Computed values

compound, space group, case, functional, result
Nb4W2RuCu, R-3m, "neutral Nb vacancy (next to 3 Cu, 1 Ru and 4 W), 32-atom cell", DFT-PBEsol, mean density of states in a window of roughly ±0.4 eV centred on E_F 0.631 states/eV per atom
Ir8W, I4/mmm, "(001) surface plane, 3.8 Å thick", DFT-r2SCAN, calculated energy gap 0.0 eV
AgLa2NiZn, P21/m, "(010) surface plane, 9.0 Å thick", DFT-HSE06, WF 3.1 eV
ordered Ga0.5Al0.5P0.5As0.5, Pmm2, "neutral antisite aluminum on the phosphorus sublattice (Al(P)), 32-atom supercell", DFT-r2SCAN, average outward relaxation of the first-neighbor shell around the defect 0.119 Å; maximum change in position of a host atom 0.212 Å